Calculated properties

Calculations on rutile-type IrO₂ with r2SCAN+D3(BJ) yield a formation energy per atom of -0.95 eV atom⁻¹. When it is measured, the formation enthalpy is -242 kJ/mol.

With AM05, we obtain for TiMoN2 (space group P63/mmc) (remark: doubtful: it includes the strain energy of another functional's geometry) a formation energy per atom of -1.06 eV atom⁻¹.

With revPBE, we obtain for Rb₆Cl₅Br (space group Cmmm, orthorhombic) (remark: doubtful: it includes the strain energy of another functional's geometry) a formation energy per atom of -1.78 eV atom⁻¹.

Calculations on Nb₃Ta (space group Pm3̄n, cubic) with TPSS yield a formation energy per atom of 0.08 eV atom⁻¹.